Simulation summary

[DFT (PBE)] ordered In0.6Al0.2Ga0.2P (Cm): formation energy from the elements = -0.33 eV/atom
[DFT (PBEsol)] FeB-type zirconium monosilicide, (010) surface plane, 7.6 Å thin film: work function Φ = 3.63 eV
[DFT (PBE)] ScInGa2O6 (P-3m1), (10-10) surface plane, 11.5 Å thin film: conduction band minimum below the vacuum level = 4.57 eV
[PET-MAD-S 1.6 (machine-learned potential)] alpha-cristobalite silicon(IV) oxide (P41212), (100) surface plane, 10.2 Å thin film: surface energy σ = 2.19 J/m2 [expt.: SiO2 (phase not stated): mean surface energy = 0.307 J/m² (silica)]
[DFT-LDA] TiBrCl (P4/nmm), (100) surface, 11.0 Å film: ionization energy = 4.13 eV
[rigid-ion Morse (force field)] ordered Ba0.75Sr0.25ZrO3 (Im-3m): elastic Debye temperature θD = 559.4 K
[DFT (PBEsol)] Zr4CN (Cmmm): electronic density of states near the Fermi level (within about 0.2 eV) = 0.633 states/eV per atom, arithmetic mean of the Voigt and Reuss shear moduli = 92.09 GPa, E_VRH = 235.3 GPa
[PET-OMAD-S (machine-learned potential)] NaScSTe (R3m): K0 = 43 GPa
[rVV10] HfGeW2O10 (Pmm2) (remark: doubtful: it includes the strain energy of another functional's geometry): mixing enthalpy with respect to Pmma HfWO5 and Pmma GeWO5 = -15.04 meV/atom
[r2SCAN meta-GGA] ordered Sc0.75Al0.25N (I4/mmm), (100) surface plane, 11.0 Å thin film: ionization energy = 3.75 eV
[DFT (PBE)] ordered Hf0.5Ti0.5Si (Pmc21), (010) surface plane, 5.1 Å thin film: work function Φ = 4.12 eV
[PBE+D3(BJ)] ordered Hf0.5Zr0.5S3 (Pm): formation energy from the elements = -1.38 eV/atom
[r2SCAN meta-GGA] ordered MgGa0.5Al1.5O4 (R-3m), neutral aluminum-on-magnesium antisite, simulation box of 28 atoms: mean outward displacement of first-shell atoms from the defect site = -0.133 Å, largest displacement of a host atom = 0.178 Å
[DFT (PBEsol)] Ge3SSeTe (P3m1), (11-20) surface plane, 9.9 Å thin film: theoretical smallest direct gap = 0.582 eV
[DFT (PBE)] ZrNCl, S substituting for Cl in a sheet, 1 in 8 (remark: doubtful: the moment doesn't fit the electron count, so bands are partly filled on this k-mesh): theoretical largest Eg near the Fermi energy = 1.842 eV, theoretical HOMO-LUMO gap = 0.000 eV
[WC] B1 zirconium(IV) carbide: electronic density of states near the Fermi level (within about 0.4 eV) = 0.159 states/eV per atom, arithmetic mean of the Voigt and Reuss shear moduli = 171.3 GPa, E_VRH = 413.3 GPa, elastic constant C11 = 492.1 GPa, elastic constant C12 = 106.2 GPa, elastic constant C44 = 158.2 GPa [expt.: shear modulus = 164.5 GPa, Young's modulus = 400 GPa (ceramic, typical value), C11 = 472 GPa (cubic, single crystal, 298 K), C12 = 100 GPa (rock salt (B1)), C44 = 159.3 GPa (cubic, single crystal, 298 K)]
[DFT (PBEsol)] W2AlN (P63/mmc), neutral tungsten-site vacancy, simulation box of 32 atoms: electronic density of states near the Fermi level (within about 0.4 eV) = 0.561 states/eV per atom
[DFT (PBE)] RhCuAl2 (P4/mmm), iron dopant on a rhodium site, with 12.5% iron: electronic density of states near the Fermi level (within about 0.4 eV) = 0.357 states/eV per atom
[DFT-LDA] lead monosulfide (PbS) (P63mc), (10-10) surface plane, 14.2 Å thin film: ionization energy = 5.09 eV [expt.: PbS (Fm-3m): ionisation energy = 5 eV (photoemission threshold)]
[HSE06@PBE] ordered Mg0.5Hg0.5Se (P3m1), (11-20) surface plane, 4.3 Å thin film: ionization energy = 6.49 eV
[PET-OMAD-S (machine-learned potential)] palladium ditelluride (PdTe2) (Pa-3), (111) surface plane, 7.6 Å thin film: surface energy σ = 0.52 J/m2
[r2SCAN+D3(BJ)] InAl2P2As (Imm2), (010) surface, 12.0 Å film (remark: doubtful: it includes the strain energy of another functional's geometry): surface energy σ = 1.18 J/m2
[r2SCAN+rVV10] LiAg3O2 (Ibam): formation energy from the elements = -0.67 eV/atom
[r2SCAN+SOC] Zr3Te2S (R32) (remark: doubtful: it includes the strain energy of another functional's geometry): formation energy from the elements = -1.20 eV/atom
[DFT (PBEsol)] Pb2LaNbS3O3 (Pmm2): ρ = 5.216 g/cm³, mean distance to the closest neighbouring atom = 2.264 Å, cell parameter a = 3.933 Å, b = 10.14 Å, c lattice constant = 6.308 Å, ⟨dNN⟩ for O = 1.988 Å
[DFT (PBE)] NbZrCN (P3m1): cell parameter a = 3.146 Å, c lattice constant = 5.466 Å, ρ = 7.448 g/cm³, mean distance to the closest neighbouring atom = 2.248 Å, mean separation ⟨d⟩ between niobium and its 6 closest neighbors = 2.241 Å
[r2SCAN meta-GGA] MnFePtNi (P4mm): magnetic moment = 1.96 Bohr magnetons per atom
[DFT (PBEsol)] AuCuSn2 (P3m1): cell parameter a = 4.227 Å, c lattice constant = 15.78 Å
[DFT (PBEsol)] TiO2-II (Pbcn), N substituting for O, 1 in 16: cell parameter a = 4.546 Å, b = 5.513 Å, c lattice constant = 4.901 Å, average distance from the dopant site to its 3 nearest neighbors = 2.001 Å, lattice volume change on a per-atom basis = 0.964 %
[DFT (PBE)] carbon (C), boron on a lattice site in a sheet, with 1.85% boron: vertical height h between the lowest and highest atoms = 0.000 Å, average distance from the dopant site to its 3 nearest neighbors = 1.489 Å, areal strain based on area per atom = 0.592 %
[r2SCAN meta-GGA] B2PN (P-4m2), O substituting for P, 1 in 8: total spin magnetic moment of the cell = 1 μB, largest local spin magnetic moment μ_spin = 0.186 μB
[DFT (PBE)] ordered K0.75Rb0.25CdCl3 (Im-3m) (remark: doubtful: the cell and its end members may not have kept one structure): mixing enthalpy with respect to Pm-3m RbCdCl3 and Pm-3m KCdCl3 = 0.001 meV/atom